First-principles data

[DFT-r2SCAN] RbInW2O8 (P-3m1), P substituting for O (1-fold site), 4.17% P: net spin moment of the cell = 1 μB, largest spin moment on one atom = 0.441 μB
[SOGGA] tetragonal Al₂Rh₃Fe (P4/mmm), Mn substitutional on Fe (Mn_Fe), 1/4 substitution (remark: doubtful: it includes the strain energy of another functional's geometry): substitution energy = -0.25 eV